{"formula": "Rh2Ru", "sg": "I4/mmm", "xc": "HSE", "DOS within ~0.4 eV of E_F [states/eV per atom]": 0.746}
{"formula": "AlAu6La2(11-20)", "sg": "P-3m1", "case": "d_slab = 9.4 Å", "xc": "r²SCAN", "DOS within ~0.2 eV of E_F [states/eV per atom]": 0.412}
{"formula": "Mo2Si3C5", "sg": "Imm2", "xc": "r²SCAN+SOC", "DOS within ~0.2 eV of E_F [states/eV per atom]": 0.300}
{"formula": "Ti2AgLi3Cs4Te8", "sg": "C2", "xc": "DFT-LDA", "calculated band-gap energy [eV]": 1.18}